{"formula": "a-HfO₂ slab with 6.7 surface OH per nm²", "case": "reaction imidazole → N2C3H3* + H* (by N-H scission), 1.19 nm² cell", "xc": "ωB97M-V//r²SCAN+rVV10", "remark": "r2SCAN+rVV10 missed its lab check on barriers; one patch of a glass that a learned potential made", "activation barrier (from the adsorbed state) [eV]": 0.77, "transition-state energy (relative to the separated reactants) [eV]": -0.86}
{"formula": "methylated a-SiO₂ (SiOCH model) with 2.8 Si-CH₃ and 1.4 OH per nm²", "case": "reaction OH* + OctSH → C8H17S* + H2O (OctSH = 1-octanethiol), 2.90 nm² cell", "xc": "optB88-vdW//r²SCAN+rVV10", "remark": "r2SCAN+rVV10 missed its lab check on barriers; one patch of a glass that a learned potential made; the slab may have a lower form", "activation barrier (from the adsorbed state) [eV]": 1.54, "transition-state energy (relative to the separated reactants) [eV]": 0.40}